Simulation summary

Formula  Space group  Method  Result
NiCrSi  P-62m  r2SCAN  principal EFG component V_zz at the Cr site 0.88 ×10²¹ V/m²; asymmetry parameter of the electric field gradient at Cr 0.51; magnitude of the Cr quadrupole coupling constant 3.21 MHz; highest Cr NQR frequency 1.67 MHz; principal EFG component V_zz at the Ni site -1.48 ×10²¹ V/m²; asymmetry parameter of the electric field gradient at Ni 0.87
HfSnO4  I-4m2  r2SCAN  bulk modulus divided by modulus of rigidity 3.76; speed of longitudinal sound waves 5.87 km/s; shear wave velocity 2.60 km/s; mean sound speed 2.94 km/s; Debye temperature θ_D 364 K; minimum lattice thermal conductivity 1.1 W/(m K)
AuPd2  C2/c  r2SCAN  logarithmic volume derivative of the magnetic moment 1.22; B 170 GPa
Rh6CaSiAs3  P-6m2  r2SCAN  cell volume per atom 15.2 Å³ per atom
TiPaFe2O6  P1  r²SCAN+U  principal EFG component V_zz at the Ti site 4.76 ×10²¹ V/m²; asymmetry parameter of the electric field gradient at Ti 0.07; magnitude of the Ti quadrupole coupling constant 28.4 MHz; highest Ti NQR frequency 6.09 MHz
ordered YSe0.25S0.75  P63/mmc  r2SCAN  elastic tensor component C11 139 GPa; elastic tensor component C12 67.7 GPa; elastic tensor component C13 72.3 GPa; elastic tensor component C33 144 GPa; elastic tensor component C44 75.8 GPa
Pd3V  P63/mmc  r2SCAN  number of electrons in occupied 3d states per V atom 3.7; centroid of the occupied V 3d PDOS (E_F = 0) -1.95 eV; number of electrons in occupied 4d states per Pd atom 9.3; centroid of the occupied Pd 4d PDOS (E_F = 0) -3.20 eV
double perovskite RuNiLa2O6  -  r²SCAN+U  average net Bader charge per La atom 2.16 e; average net Bader charge per Ni atom 1.34 e; average net Bader charge per Ru atom 1.79 e; average net Bader charge per O atom -1.24 e
C20H24F6N6O2Si  P-1  r²SCAN+rVV10  modulus of rigidity (G) 6.5 GPa; elastic modulus 17.3 GPa; negative ratio of transverse to axial strain 0.34; mass per unit volume 1.69 g/cm³; B 17.8 GPa; A_U 3.4
Ba3Sr2Au3  Cm  r2SCAN  Ba-5d N(E_F) per eV per Ba atom 0.86; Sr-4d N(E_F) per eV per Sr atom 0.63; Au-5d N(E_F) per eV per Au atom 0.025
AlRbCs2Sb2  Ibam  HSE06  calculated lowest direct bandgap 1.37 eV; calculated band gap including spin-orbit coupling 1.34 eV; calculated direct gap E_g,dir with spin-orbit coupling included 1.37 eV
Au3Cu4SrO12  Im-3  r2SCAN  gold site moment 0.08 Bohr magnetons; oxygen site moment 0.05 Bohr magnetons